Computed values

| Compound | Space group | Case | Functional | Remark | Result |
|---|---|---|---|---|---|
| polar orthorhombic hafnium oxide | Pca2$_{1}$, #29 | $\mathrm{N_{O}}$, on the O site with 3 Hf neighbours at a mean 2.10 Å, net spin 1 μB at charge 0 and 0 μB at charge -1, in a metastable form at charge -1 | r2SCAN | such values missed their lab check | emission bandwidth at 0 K for electron capture by a center of charge 0 0.51 eV |
| monoclinic ZrO2 | P21/c | C on O's site, on the O site with 3 Zr neighbours at a mean 2.09 Å, net spin 1 μB at charge +1 and 0 μB at charge 0, in a metastable form at charge 0 | HISS | one charge is never the lowest (negative U); the host also self-traps holes; such values missed their lab check | FWHM at 0 K of the luminescence from hole capture by a centre of charge 0 0.59 eV |